Calculated properties

SbTe [P-3m1] / DFT-r2SCAN / formation energy from the elements: -0.10 eV/atom